gaseous SiEt(OMe)3, name: ethyltrimethoxysilane by ωB97M-V without VV10//ωB97X-D3(BJ) → dipole moment 1.11 D
gaseous GaMe2(OMe), name: methoxodimethylgallium by ωB97M-V without VV10//ωB97X-D3(BJ) → dipole moment 1.66 D
gaseous SeEtCl, name: chloro(ethyl)selenium by ωB97M-V without VV10//ωB97X-D3(BJ) → dipole moment 2.37 D
gaseous TeO2Br, name: bromodioxotellurium by ωB97M-V without VV10//ωB97X-D3(BJ) → dipole moment 2.95 D
isolated Br⁰–Au⁰ atom pair, lowest electronic state found, positive if the Au end is positive by scalar-relativistic r²SCAN → dipole at 0.8 Å internuclear separation -0.18 D, dipole at 0.9 Å internuclear separation -1.12 D, dipole at 1 Å internuclear separation -0.40 D, dipole at 1.1 Å internuclear separation 0.37 D, dipole at 1.2 Å internuclear separation 0.94 D, dipole at 1.3 Å internuclear separation 1.32 D
gaseous BHBr2 by PBE0-D3(BJ) → electric dipole moment 0.33 D, orbital energy of the HOMO, ε_HOMO -8.51 eV, theoretical HOMO-LUMO gap 6.48 eV, E_ZPE 36.2 kJ/mol, standard-state entropy at 298 K 291 J/(mol K)
isolated Mo⁰–Tc⁰ atom pair, lowest electronic state found, positive if the Tc end is positive by scalar-relativistic r²SCAN → dipole at 0.3 Å internuclear separation 0.09 D, dipole at 0.35 Å internuclear separation 0.66 D, dipole at 0.4 Å internuclear separation 0.19 D, dipole at 0.45 Å internuclear separation -0.22 D, dipole at 0.5 Å internuclear separation -0.68 D, dipole at 0.6 Å internuclear separation -1.09 D
gaseous InMe2Br by PBE0-D3(BJ) → dipole moment 3.72 D, highest occupied molecular orbital eigenvalue, ε_HOMO -7.34 eV, theoretical HOMO–LUMO gap 6.06 eV, vibrational zero-point energy 188.2 kJ/mol, S° at T = 298 K 380 J/(mol K), harmonic wavenumber of the most intense infrared absorption 754 cm^-1
isolated F⁰–Hg⁰ atom pair, lowest electronic state found, positive if the Hg end is positive by scalar-relativistic r²SCAN → dipole at 0.25 Å internuclear separation -0.36 D, dipole at 0.3 Å internuclear separation -1.37 D, dipole at 0.35 Å internuclear separation -1.77 D, dipole at 0.4 Å internuclear separation 3.45 D, dipole at 0.45 Å internuclear separation 3.15 D, dipole at 0.5 Å internuclear separation 3.13 D
gaseous SnMe3(O2CH) by PBE0-D3(BJ) → dipole moment 2.38 D, highest occupied molecular orbital eigenvalue, ε_HOMO -7.83 eV, theoretical HOMO–LUMO gap 7.36 eV, vibrational zero-point energy 345.9 kJ/mol, S° at T = 298 K 450 J/(mol K), harmonic wavenumber of the most intense infrared absorption 1740 cm^-1
gaseous SiHCl2, name: dichlorosilyl radical by ωB97M-V without VV10//ωB97X-D3(BJ) → dipole moment 1.06 D
gaseous SnEt, name: ethyltin by ωB97M-V without VV10//ωB97X-D3(BJ) → dipole moment 0.46 D
gaseous Hf(cyclo[NSiH2NHSiH2])(CH3O)(MeCp)2 by ωB97X-D3(BJ) → dipole moment 1.55 D
gaseous IrH(C2H4)(CH3O)Cp by ωB97X-D3(BJ) → dipole moment 3.72 D
isolated Br⁰–Mo⁰ atom pair, lowest electronic state found, positive if the Mo end is positive by scalar-relativistic r²SCAN → dipole at 0.3 Å internuclear separation -0.43 D, dipole at 0.35 Å internuclear separation -0.93 D, dipole at 0.4 Å internuclear separation -0.90 D, dipole at 0.45 Å internuclear separation 0.58 D, dipole at 0.5 Å internuclear separation -1.19 D, dipole at 0.6 Å internuclear separation -2.50 D
gaseous MoCl3 by PBE0-D3(BJ) → dipole moment 0.00 D, highest occupied molecular orbital eigenvalue, ε_HOMO -7.32 eV, theoretical HOMO–LUMO gap 3.84 eV, vibrational zero-point energy 9.2 kJ/mol, S° at T = 298 K 345 J/(mol K), harmonic wavenumber of the most intense infrared absorption 444 cm^-1
gaseous Ga2(C2H7N2)2(Me)4 (C2H7N2 has SMILES CN(C)[NH-]), from the crystal with space group P-1, 1 formula unit per primitive cell by rev-vdW-DF2 → dipole moment 0.00 D, lowest vibrational frequency in the harmonic approximation 16 cm^-1, mean distance between bonded gallium and carbon atoms 1.975 Å, mean distance between bonded gallium and nitrogen atoms 2.050 Å
gaseous RhH(Me-amd)Cl(CO), Me-amd: N,N'-dimethylacetamidinate by ωB97X-D3(BJ) → dipole moment 6.61 D
gaseous SiH3(NHtBu), name: (tert-butylamino)silane by ωB97M-V without VV10//ωB97X-D3(BJ) → dipole moment 1.36 D
gaseous Sn(allyl)Cl3 by PBE0-D3(BJ) → dipole moment 3.42 D, highest occupied molecular orbital eigenvalue, ε_HOMO -7.76 eV, theoretical HOMO–LUMO gap 5.54 eV, vibrational zero-point energy 193.9 kJ/mol, S° at T = 298 K 443 J/(mol K), harmonic wavenumber of the most intense infrared absorption 382 cm^-1
gaseous AlCl(OSiH3), name: chloro(siloxo)aluminium by ωB97M-V without VV10//ωB97X-D3(BJ) → dipole moment 1.52 D
isolated Ge⁰–Os⁰ atom pair, lowest electronic state found, positive if the Os end is positive by scalar-relativistic r²SCAN → dipole at 0.8 Å internuclear separation -1.17 D, dipole at 0.9 Å internuclear separation -1.04 D, dipole at 1 Å internuclear separation -0.84 D, dipole at 1.1 Å internuclear separation -0.55 D, dipole at 1.2 Å internuclear separation -0.27 D, dipole at 1.3 Å internuclear separation -0.31 D
gaseous SnMe3(CH2tBu), name: trimethyl(neopentyl)tin by ωB97M-V without VV10//ωB97X-D3(BJ) → dipole moment 0.26 D
an isolated pair of neutral Zn and Sr atoms, lowest electronic state found, positive if the Sr end is positive by scalar-relativistic r²SCAN → dipole at 2 Å internuclear separation 1.72 D, dipole at 2.2 Å internuclear separation 1.87 D, dipole at 2.4 Å internuclear separation 2.21 D, dipole at 2.6 Å internuclear separation 2.65 D, dipole at 2.8 Å internuclear separation -0.99 D, dipole at 3 Å internuclear separation -0.65 D
an isolated pair of neutral He and S atoms, lowest electronic state found, positive if the S end is positive by scalar-relativistic r²SCAN → dipole at 1.2 Å internuclear separation -1.37 D, dipole at 1.3 Å internuclear separation -1.30 D, dipole at 1.4 Å internuclear separation -1.20 D, dipole at 1.5 Å internuclear separation -1.09 D, dipole at 1.6 Å internuclear separation -0.96 D, dipole at 1.8 Å internuclear separation -0.76 D
gaseous Zr(NMe2)4(NCMe), NCMe: acetonitrile by PBE0-D3(BJ) → dipole moment 6.90 D, highest occupied molecular orbital eigenvalue, ε_HOMO -4.96 eV, theoretical HOMO–LUMO gap 4.26 eV, vibrational zero-point energy 972.7 kJ/mol, S° at T = 298 K 731 J/(mol K), harmonic wavenumber of the most intense infrared absorption 2945 cm^-1
gaseous P(OH)2, name: dihydroxophosphorus by ωB97M-V without VV10//ωB97X-D3(BJ) → dipole moment 2.02 D
gaseous Si(OMe)3(O2CH) by PBE0-D3(BJ) → dipole moment 1.74 D, highest occupied molecular orbital eigenvalue, ε_HOMO -8.36 eV, theoretical HOMO–LUMO gap 8.05 eV, vibrational zero-point energy 403.8 kJ/mol, S° at T = 298 K 494 J/(mol K), harmonic wavenumber of the most intense infrared absorption 1156 cm^-1
gaseous IrCp(PF3), name: (cyclopentadienyl)(trifluorophosphine)iridium by ωB97M-V without VV10//ωB97X-D3(BJ) (remark: a ground state's spin is unsure) → dipole moment 3.15 D
gaseous V(OH)Cl4 by ωB97X-D3(BJ) → dipole moment 2.01 D
gaseous In(Me-amd)3, Me-amd: N,N'-dimethylacetamidinato by PBE0-D3(BJ) → dipole moment 0.01 D, highest occupied molecular orbital eigenvalue, ε_HOMO -5.35 eV, theoretical HOMO–LUMO gap 5.06 eV, vibrational zero-point energy 1028.2 kJ/mol, S° at T = 298 K 764 J/(mol K), harmonic wavenumber of the most intense infrared absorption 1625 cm^-1
gaseous NiI2, name: nickel diiodide by ωB97M-V without VV10//ωB97X-D3(BJ) → dipole moment 0.00 D